Calculated properties

| Crystal | Symmetry | Functional | Result |
|---|---|---|---|
| CsMn2P2 | I4/mmm, No. 139 | r²SCAN | density ρ 4.14 g/cc; cohesive energy (E_coh) 3.46 eV/atom; density of states at the Fermi energy 0.78 per eV per atom |
| Sc2IrIn8 | P4/mmm, No. 123 | r²SCAN | density ρ 8.15 g/cc; energy above the convex hull of competing phases -16 meV per atom; cohesive energy (E_coh) 3.52 eV/atom; density of states at the Fermi energy 0.37 per eV per atom |
| SBr2 | I41md | r2SCAN+rVV10 | density ρ 3.37 g/cc; cohesive energy (E_coh) 1.92 eV/atom |
| Ca3La2Os | P4/mmm, No. 123 | r²SCAN | density ρ 4.56 g/cc; cohesive energy (E_coh) 3.70 eV/atom; density of states at the Fermi energy 0.95 per eV per atom |